First-principles data

DFT-PBEsol run on CdCuTh4 in I422 finished: electronic DOS in a window of about ±0.4 eV centered on the Fermi energy = 1.176 states/eV per atom, alloy formation enthalpy from the I4/mcm parent compounds Th2Cu and Th2Cd = 33.78 meV atom⁻¹
DFT-r2SCAN run on HfO6RuSr2 in I4/m, potassium-for-strontium substitution, on 1 of 6 sublattice sites finished: electronic DOS in a window of about ±0.4 eV centered on the Fermi energy = 0.185 states/eV per atom, DOS spin polarization near EF = -98.99 %, net spin magnetic moment per cell = 7 μ_B, maximum local spin moment = 1.271 μ_B